Computed values

Task: estimate the r2SCAN+U result for CaCoSi2O6 (C2/c).
Answer: G 64.0 GPa, Young's modulus E 163 GPa, Poisson's ratio 0.27, volumetric mass density 3.75 g/cc, B 114 GPa and universal elastic anisotropy index 0.47